orthorhombic Sc2InN3 in Immm, ε_biax = -0.8% in the (010) plane by r2SCAN meta-GGA -> longest distance from N to its first shell of neighbours 2.315 Å, strain normal to the (010) plane 0.615 %
orthorhombic InAl2B2N5 in Imm2, +3% axial strain in the [001] direction by HSE06 hybrid DFT -> longest distance from N to its first shell of neighbours 2.118 Å, mean transverse strain -0.857 %
orthorhombic Ge2N2O in Cmc21 by r2SCAN meta-GGA -> longest distance from N to its first shell of neighbours 1.832 Å
monoclinic ordered Sc0.5In0.5N in C2/m, +1.2% axial strain in the [001] direction by r2SCAN meta-GGA -> longest distance from N to its first shell of neighbours 2.375 Å, mean transverse strain -0.279 %
anosovite-type tritantalum pentanitride, ε_biax = +0.75% in the (010) plane by r2SCAN meta-GGA -> longest distance from N to its first shell of neighbours 2.260 Å, strain normal to the (010) plane -0.615 %
trigonal AlB2N3 in P3m1, +1% [11-20] uniaxial strain, lateral dimensions fixed by r2SCAN meta-GGA (remark: doubtful: a label or description may not fit the structure that was computed) -> longest distance from N to its first shell of neighbours 1.691 Å
monoclinic AlB3N4 in Pm, -0.5% axial strain in the [001] direction by r2SCAN+rVV10 -> longest distance from N to its first shell of neighbours 1.628 Å, mean transverse strain 0.050 %
monoclinic Y2C3N6 in C2/m, ε_biax = -1.2% in the (001) plane by r2SCAN meta-GGA -> longest distance from N to its first shell of neighbours 1.240 Å, strain normal to the (001) plane 0.434 %